DFT results

r²SCAN gives HfMo2Mn9 [Cm] a Hf 5d projected DOS at the Fermi level (states/eV per Hf atom) of 0.56, a Mo 4d projected DOS at the Fermi level (states/eV per Mo atom) of 0.96 and a Mn 3d projected DOS at the Fermi level (states/eV per Mn atom) of 0.56.

r²SCAN predicts that RhPt₆Ga [Fmmm, orthorhombic] has a Rh 4d projected DOS at the Fermi level (states/eV per Rh atom) of 1.98, a Pt 5d projected DOS at the Fermi level (states/eV per Pt atom) of 1.08, a Ga 4s projected DOS at the Fermi level (states/eV per Ga atom) of 0.090 and a Ga 4p projected DOS at the Fermi level (states/eV per Ga atom) of 0.12.

r²SCAN predicts that LaYRh2B2N2 [P4mm] has a La 5d projected DOS at the Fermi level (states/eV per La atom) of 0.26, a La 4f projected DOS at the Fermi level (states/eV per La atom) of 0.040, an Y 4d projected DOS at the Fermi level (states/eV per Y atom) of 0.31, a Rh 4d projected DOS at the Fermi level (states/eV per Rh atom) of 0.16, a B 2p projected DOS at the Fermi level (states/eV per B atom) of 0.21 and a N 2p projected DOS at the Fermi level (states/eV per N atom) of 0.070.

r²SCAN predicts that ordered Hf₀.₅Zr₂.₅Al [Pbam, orthorhombic] has a Hf 5d projected DOS at the Fermi level (states/eV per Hf atom) of 0.71, a Zr 4d projected DOS at the Fermi level (states/eV per Zr atom) of 0.78 and an Al 3p projected DOS at the Fermi level (states/eV per Al atom) of 0.20.

r²SCAN predicts that Y₃Zn₂ [P4/mmm, tetragonal] has an Y 4d projected DOS at the Fermi level (states/eV per Y atom) of 1.30 and a Zn 3d projected DOS at the Fermi level (states/eV per Zn atom) of 0.022.

r²SCAN gives Fr₂TlF₄ [I4/mmm, tetragonal] a Tl 6s projected DOS at the Fermi level (states/eV per Tl atom) of 0.61, a Tl 6p projected DOS at the Fermi level (states/eV per Tl atom) of 0.028 and a F 2p projected DOS at the Fermi level (states/eV per F atom) of 0.11.

r²SCAN gives SrPd₂Ge [P6₃/mmc, hexagonal] a Sr 4d projected DOS at the Fermi level (states/eV per Sr atom) of 0.34, a Pd 4d projected DOS at the Fermi level (states/eV per Pd atom) of 0.28, a Ge 4s projected DOS at the Fermi level (states/eV per Ge atom) of 0.041 and a Ge 4p projected DOS at the Fermi level (states/eV per Ge atom) of 0.70.

r²SCAN gives Y2NiRu [Fm-3m] an Y 4d projected DOS at the Fermi level (states/eV per Y atom) of 0.25, a Ni 3d projected DOS at the Fermi level (states/eV per Ni atom) of 0.34 and a Ru 4d projected DOS at the Fermi level (states/eV per Ru atom) of 0.28.

r²SCAN predicts that Ca₂CuAu₄Ge₃ [P4̄m2, tetragonal] has a Ca 3d projected DOS at the Fermi level (states/eV per Ca atom) of 0.28, a Cu 3d projected DOS at the Fermi level (states/eV per Cu atom) of 0.097, an Au 5d projected DOS at the Fermi level (states/eV per Au atom) of 0.12, a Ge 4s projected DOS at the Fermi level (states/eV per Ge atom) of 0.057 and a Ge 4p projected DOS at the Fermi level (states/eV per Ge atom) of 0.48.

r²SCAN gives Cu₂HfSi [Cmcm, orthorhombic] a Cu 3d projected DOS at the Fermi level (states/eV per Cu atom) of 0.081, a Hf 5d projected DOS at the Fermi level (states/eV per Hf atom) of 0.72 and a Si 3p projected DOS at the Fermi level (states/eV per Si atom) of 0.11.

r²SCAN gives CaSc₄Cu₅ [P4/mmm, tetragonal] a Ca 3d projected DOS at the Fermi level (states/eV per Ca atom) of 0.52, a Sc 3d projected DOS at the Fermi level (states/eV per Sc atom) of 0.76 and a Cu 3d projected DOS at the Fermi level (states/eV per Cu atom) of 0.087.

r2SCAN+U gives Ba2EuNpO6 [P-1] a Ba 5d projected DOS at the Fermi level (states/eV per Ba atom) of 0.014, a Eu 5d projected DOS at the Fermi level (states/eV per Eu atom) of 0.003, a Eu 4f projected DOS at the Fermi level (states/eV per Eu atom) of 4.76, a Np 6d projected DOS at the Fermi level (states/eV per Np atom) of 0.011, a Np 5f projected DOS at the Fermi level (states/eV per Np atom) of 0.23 and an O 2p projected DOS at the Fermi level (states/eV per O atom) of 0.032.

r²SCAN gives NaAmS₂ [R3̄m, rhombohedral] an Am 6d projected DOS at the Fermi level (states/eV per Am atom) of 0.055, an Am 5f projected DOS at the Fermi level (states/eV per Am atom) of 1.70 and a S 3p projected DOS at the Fermi level (states/eV per S atom) of 0.23.

r²SCAN gives Gd₅Mg₃ [P4/mmm, tetragonal] a Gd 5d projected DOS at the Fermi level (states/eV per Gd atom) of 0.78 and a Gd 4f projected DOS at the Fermi level (states/eV per Gd atom) of 0.033.

r²SCAN gives ordered Nb₃In₀.₂₅Ga₀.₇₅ [Pmmm, orthorhombic] a Nb 4d projected DOS at the Fermi level (states/eV per Nb atom) of 1.53, an In 5s projected DOS at the Fermi level (states/eV per In atom) of 0.032, an In 5p projected DOS at the Fermi level (states/eV per In atom) of 0.48, a Ga 4s projected DOS at the Fermi level (states/eV per Ga atom) of 0.048 and a Ga 4p projected DOS at the Fermi level (states/eV per Ga atom) of 0.42.

r²SCAN gives La2Ir4ZnSi3 [P-4m2] a La 5d projected DOS at the Fermi level (states/eV per La atom) of 0.89, a La 4f projected DOS at the Fermi level (states/eV per La atom) of 0.11, an Ir 5d projected DOS at the Fermi level (states/eV per Ir atom) of 0.45, a Zn 3d projected DOS at the Fermi level (states/eV per Zn atom) of 0.022 and a Si 3p projected DOS at the Fermi level (states/eV per Si atom) of 0.51.

r²SCAN predicts that Sr₂Pd₄ZnGa₃ [P4̄m2, tetragonal] has a Sr 4d projected DOS at the Fermi level (states/eV per Sr atom) of 0.41, a Pd 4d projected DOS at the Fermi level (states/eV per Pd atom) of 0.23, a Zn 3d projected DOS at the Fermi level (states/eV per Zn atom) of 0.008, a Ga 4s projected DOS at the Fermi level (states/eV per Ga atom) of 0.076 and a Ga 4p projected DOS at the Fermi level (states/eV per Ga atom) of 0.61.

r²SCAN gives Pr₂MoC₂ [P4₂/mnm, tetragonal] a Pr 5d projected DOS at the Fermi level (states/eV per Pr atom) of 0.47, a Mo 4d projected DOS at the Fermi level (states/eV per Mo atom) of 0.86 and a C 2p projected DOS at the Fermi level (states/eV per C atom) of 0.15.

r2SCAN+rVV10 gives CaAgBi [P63/mmc] a Ca 3d projected DOS at the Fermi level (states/eV per Ca atom) of 0.041, an Ag 4d projected DOS at the Fermi level (states/eV per Ag atom) of 0.007, a Bi 6s projected DOS at the Fermi level (states/eV per Bi atom) of 0.005 and a Bi 6p projected DOS at the Fermi level (states/eV per Bi atom) of 0.030.

r²SCAN gives CeCoGa₅ [P4/mmm, tetragonal] a Ce 5d projected DOS at the Fermi level (states/eV per Ce atom) of 0.31, a Ce 4f projected DOS at the Fermi level (states/eV per Ce atom) of 1.36, a Co 3d projected DOS at the Fermi level (states/eV per Co atom) of 0.61, a Ga 4s projected DOS at the Fermi level (states/eV per Ga atom) of 0.042 and a Ga 4p projected DOS at the Fermi level (states/eV per Ga atom) of 0.20.

r²SCAN gives Y5ZrIr6 [Immm] an Y 4d projected DOS at the Fermi level (states/eV per Y atom) of 0.17, a Zr 4d projected DOS at the Fermi level (states/eV per Zr atom) of 0.26 and an Ir 5d projected DOS at the Fermi level (states/eV per Ir atom) of 0.42.

r²SCAN predicts that ZrPdCuZn [F-43m] has a Zr 4d projected DOS at the Fermi level (states/eV per Zr atom) of 1.62, a Pd 4d projected DOS at the Fermi level (states/eV per Pd atom) of 0.28, a Cu 3d projected DOS at the Fermi level (states/eV per Cu atom) of 0.22 and a Zn 3d projected DOS at the Fermi level (states/eV per Zn atom) of 0.011.

r²SCAN predicts that Sc₄MgAgIn₂ [R3̄m, rhombohedral] has a Sc 3d projected DOS at the Fermi level (states/eV per Sc atom) of 1.39, an Ag 4d projected DOS at the Fermi level (states/eV per Ag atom) of 0.12, an In 5s projected DOS at the Fermi level (states/eV per In atom) of 0.010 and an In 5p projected DOS at the Fermi level (states/eV per In atom) of 0.070.

r2SCAN+rVV10 gives Y₄SbAsTe₂ [P2/m, monoclinic] an Y 4d projected DOS at the Fermi level (states/eV per Y atom) of 0.67, a Sb 5s projected DOS at the Fermi level (states/eV per Sb atom) of 0.004, a Sb 5p projected DOS at the Fermi level (states/eV per Sb atom) of 0.085, an As 4s projected DOS at the Fermi level (states/eV per As atom) of 0.006, an As 4p projected DOS at the Fermi level (states/eV per As atom) of 0.061 and a Te 5s projected DOS at the Fermi level (states/eV per Te atom) of 0.004.

r²SCAN gives ZrNiP [P6̄m2, hexagonal] a Zr 4d projected DOS at the Fermi level (states/eV per Zr atom) of 1.09, a Ni 3d projected DOS at the Fermi level (states/eV per Ni atom) of 0.47 and a P 3p projected DOS at the Fermi level (states/eV per P atom) of 0.083.

r²SCAN gives TaNiIrGa [I4̄m2, tetragonal] a Ta 5d projected DOS at the Fermi level (states/eV per Ta atom) of 0.099, a Ni 3d projected DOS at the Fermi level (states/eV per Ni atom) of 0.13, an Ir 5d projected DOS at the Fermi level (states/eV per Ir atom) of 0.088, a Ga 4s projected DOS at the Fermi level (states/eV per Ga atom) of 0.001 and a Ga 4p projected DOS at the Fermi level (states/eV per Ga atom) of 0.068.

r²SCAN gives CaNi3Ge2 [P63/mmc] a Ca 3d projected DOS at the Fermi level (states/eV per Ca atom) of 0.27, a Ni 3d projected DOS at the Fermi level (states/eV per Ni atom) of 0.54, a Ge 4s projected DOS at the Fermi level (states/eV per Ge atom) of 0.037 and a Ge 4p projected DOS at the Fermi level (states/eV per Ge atom) of 0.29.

r²SCAN gives YAl₂ [P6₃/mmc, hexagonal] an Y 4d projected DOS at the Fermi level (states/eV per Y atom) of 0.84 and an Al 3p projected DOS at the Fermi level (states/eV per Al atom) of 0.22.

r²SCAN gives Tb₂CuGe₆ [Amm2, orthorhombic] a Tb 5d projected DOS at the Fermi level (states/eV per Tb atom) of 0.29, a Cu 3d projected DOS at the Fermi level (states/eV per Cu atom) of 0.066, a Ge 4s projected DOS at the Fermi level (states/eV per Ge atom) of 0.024 and a Ge 4p projected DOS at the Fermi level (states/eV per Ge atom) of 0.17.

r²SCAN gives Ce3NS3 [Pnma] a Ce 5d projected DOS at the Fermi level (states/eV per Ce atom) of 0.033, a Ce 4f projected DOS at the Fermi level (states/eV per Ce atom) of 0.75, a N 2p projected DOS at the Fermi level (states/eV per N atom) of 0.006 and a S 3p projected DOS at the Fermi level (states/eV per S atom) of 0.006.

r²SCAN gives Ti₄Nb₂Al₃C₃ [C2/c, monoclinic] a Ti 3d projected DOS at the Fermi level (states/eV per Ti atom) of 0.66, a Nb 4d projected DOS at the Fermi level (states/eV per Nb atom) of 0.61, an Al 3p projected DOS at the Fermi level (states/eV per Al atom) of 0.13 and a C 2p projected DOS at the Fermi level (states/eV per C atom) of 0.033.

r²SCAN gives Rh5In7 [I4mm] a Rh 4d projected DOS at the Fermi level (states/eV per Rh atom) of 0.74, an In 5s projected DOS at the Fermi level (states/eV per In atom) of 0.079 and an In 5p projected DOS at the Fermi level (states/eV per In atom) of 0.37.